DFT results

r2SCAN+rVV10//rev-vdW-DF2 gives the reaction Si3H8* → SiH3SiHSiH3* + H* on Si-terminated NbSi2(10-12) precovered with 7.8 CH3 per nm² (1.53 nm² cell) (remark: the same calculation in rev-vdW-DF2 missed its lab check on clean surfaces' barriers; the barrier may be too high, as the path starts above the reactants' lowest state; the surface itself rearranges; the layer rearranges into a higher form than its reference, and a lower one may exist; may include a further rebuilding of the surface; it binds differently on the clean surface) a transition-state energy relative to that on the clean surface, both referenced to the gas phase of 2.58 eV.